DFT results

RPBE predicts that a single aluminum adatom on the aluminum/ruthenium-terminated (110) face of CsCl-structured RuAl (ideal cut) (remark: the same calculation in r2SCAN missed its lab check on pure metals' adatoms; uses lower magnetic states in which it wasn't relaxed) has an Em (∥ [001]) of 0.75 eV, an activation energy Q for [001] diffusion, formation plus migration, at exact stoichiometry and 300 °C of 1.14 eV, a hopping barrier across [001] of 0.89 eV and a ΔEf + ΔEm for diffusive transport perpendicular to [001], stoichiometric crystal at 300 °C of 1.28 eV.
RPBE gives diffusion of the Si vacancy along the coincidence interface of tetragonal MoSi2(110) with Ta-terminated WC-type TaN(0001) (matched at 4:9 surface cells, rotated by 0.1°, TaN strained by 2.8% and 2.5%) (remark: the same calculation in r2SCAN missed its lab check; an idealized interface) an activation energy for migration along [-111] of 1.10 eV, an in-plane migration barrier perpendicular to [-111] of 1.34 eV, a minimum migration barrier over directions, relative to the bulk value of 0.57 eV and a migration barrier in the easiest direction minus the bulk's, plus the segregation energy of -1.15 eV.
optB86b-vdW on r2SCAN geometries predicts that vacancy-mediated migration of aluminum in Ta2N (P-31m) (on Ta's site, paired with a vacancy of Ta) (remark: not checked against measurements; activation energies built on it missed their lab check) has an in-plane migration barrier, (001) plane of 3.44 eV, an upper bound on the 3D migration barrier of 3.76 eV and an E_saddle,max (solute hops) − E_min (solute–vacancy pair) of 0.81 eV.
HSE06 hybrid DFT predicts that gallium-vacancy-assisted migration of gallium-site hafnium in GaN (path: the lowest for long-range travel within one plane, charge -2) (remark: not checked against measurements) has a migration barrier Em of 2.60 eV.
GGA-PBEsol predicts that the Al vacancy on Al/Sc-terminated L12 Al3Sc(211) (ideal cut, lowest-energy termination) (remark: the same calculation in r2SCAN missed its lab check on pure metals' adatoms) has an Em (∥ [01-1]) of 1.15 eV and an activation energy Q for [01-1] diffusion, formation plus migration, at exact stoichiometry and 300 °C of 1.83 eV.
optB86b-vdW on r2SCAN geometries predicts that tantalum diffusion via vacancies in TaB2 (P6/mmm) (self-diffusion) (remark: not checked against measurements; activation energies built on it missed their lab check) has an in-plane migration barrier, (001) plane of 6.08 eV and an upper bound on the 3D migration barrier of 8.25 eV.
r2SCAN meta-GGA gives the Ru vacancy on the (10-12) surface of hcp Ru (in a larger cell of 128 sites, ideal cut, lowest-energy termination) (remark: this method missed its lab check on pure metals' adatoms; uses lower magnetic states in which it wasn't relaxed; may include the magnetism of the slab's underside) an Em (∥ [010]) of 1.14 eV and a hopping barrier across [010] of 2.32 eV.
GGA-PBEsol gives the Cu vacancy on Al-terminated C2/m CuAl(11-1) (top atoms shifted to the lowest form found in the cut's own cell, cell with β = 125°) (remark: the same calculation in r2SCAN missed its lab check on pure metals' adatoms; its lowest form is Al vacancy plus Al on Cu's site; a lower path may exist; this form of the face wouldn't be stable in equilibrium) an Em (∥ [1-10]) of 1.33 eV, an energy difference ΔE (saddle point minus unreconstructed defect) for the [1-10] migration path of 0.79 eV, a hopping barrier across [1-10] of 1.95 eV and an energy of the saddle point for diffusion perpendicular to [1-10] with respect to the unreconstructed defect of 1.41 eV.
RPBE on r2SCAN geometries predicts that vacancy-mediated migration of nickel in TiC (Fm-3m) (on C's site, paired with a vacancy of C) (remark: not checked against measurements; activation energies built on it missed their lab check) has a migration energy for three-dimensional diffusion of 2.06 eV and an E_saddle,max (solute hops) − E_min (solute–vacancy pair) of 0.26 eV.
r2SCAN meta-GGA gives interstitial copper (Cu_{i}) diffusion in Ti2AlN (P6_3/mmc) (remark: not checked against measurements) an in-plane migration barrier, (001) plane of 0.62 eV, an upper bound on the 3D migration barrier of 6.49 eV and a formation energy of the highest transition state for Cu migration, referenced to bulk Cu of 1.73 eV.
GGA-PBEsol predicts that interstitial gold (Au_{i}) diffusion in Si (path: the lowest for long-range travel, charge +1) has a migration barrier Em of 0.05 eV.
r2SCAN meta-GGA predicts that vacancy-mediated migration of molybdenum in RuTi (Pm-3m) (on Ti's site, paired with a vacancy of Ti) (remark: not checked against measurements; activation energies built on it missed their lab check) has a migration energy for three-dimensional diffusion of 3.28 eV and an E_saddle,max (solute hops) − E_min (solute–vacancy pair) of 3.28 eV.
RPBE predicts that diffusion of the Si self-interstitial along the Σ5 (310)[001] symmetric tilt grain boundary in fluorite NiSi2 (remark: not checked against measurements; the defect's lowest form includes an antisite, and might come apart) has an activation energy for migration along [001] of 1.00 eV.
RPBE gives Al vacancy in Al2Lu (Fd-3m) (remark: the same calculation in r2SCAN missed its lab check on diffusion in compounds) a migration barrier Em of 0.70 eV and a sum of defect formation energy and migration barrier, stoichiometric crystal at 300 °C of 2.16 eV.
GGA-PBEsol predicts that the iridium self-interstitial in IrSi (Pnma) (remark: the same calculation in r2SCAN missed its lab check on diffusion in compounds; the perfect crystal would probably distort at 0 K; a lower path may exist; the crystal distorts easily, so it may depend on the cell) has a migration barrier along the a axis of 2.18 eV and a migration energy along the c axis of 2.18 eV.
RPBE predicts that the Al adatom on Al/Ti-terminated D022 Al3Ti(112) (ideal cut) (remark: the same calculation in r2SCAN missed its lab check on pure metals' adatoms; uses lower magnetic states in which it wasn't relaxed; this ideal face wouldn't be stable in equilibrium) has an Em (∥ [11-1]) of 0.61 eV, an activation energy Q for [11-1] diffusion, formation plus migration, at exact stoichiometry and 300 °C of 1.09 eV, a hopping barrier across [11-1] of 0.54 eV, a ΔEf + ΔEm for diffusive transport perpendicular to [11-1], stoichiometric crystal at 300 °C of 1.02 eV and an ETS − E(lowest metastable state) on the migration path across [11-1] of 0.17 eV.